Within DFT-PBE, Cr3PtN [Pm-3m, no. 221] (spin-polarized, FM) is found to have a near-Fermi-level density of states (DOS, window half-width ≈ 0.4 eV) of 1.272 states/eV per atom, a DOS spin polarization near E_F of 3.27 % and a largest on-site spin moment of 0.430 Bohr magnetons.
Within DFT-r2SCAN, Ti3WGe3Si5 [P2, no. 3] is found to have a near-Fermi-level density of states (DOS, window half-width ≈ 0.4 eV) of 0.303 states/eV per atom.
PtAg6CuAl8 [Pmmm] was studied in WC, where its near-Fermi-level density of states (DOS, window half-width ≈ 0.4 eV) equals 0.341 states/eV per atom.
PbSi7C4Ge4 [P3m1, no. 156] (under 7.5 GPa pressure) was studied in DFT-PBEsol, where its near-Fermi-level density of states (DOS, window half-width ≈ 0.4 eV) equals 0.277 states/eV per atom.
Within vdW-DF2, Ti3Ta2Nb3C4 [P3m1, no. 156] (+3.6% (0001) biaxial strain) is found to have a near-Fermi-level density of states (DOS, window half-width ≈ 0.4 eV) of 0.779 states/eV per atom.
HfZrTa2S8 [P2/m, no. 10] was studied in PBE+D3(BJ), where its near-Fermi-level density of states (DOS, window half-width ≈ 0.4 eV) equals 0.325 states/eV per atom.
Within DFT (LDA), SbP5As6 [Cm, no. 8] is found to have a near-Fermi-level density of states (DOS, window half-width ≈ 0.4 eV) of 0.145 states/eV per atom.
Within DFT-PBEsol, MnB4 [Immm] (spins alternating (110) planes) is found to have a near-Fermi-level density of states (DOS, window half-width ≈ 0.4 eV) of 0.305 states/eV per atom, a largest on-site spin moment of 0.000 Bohr magnetons and an energy difference ΔE with respect to the ferromagnetically initialised state of 36.42 meV per Mn atom.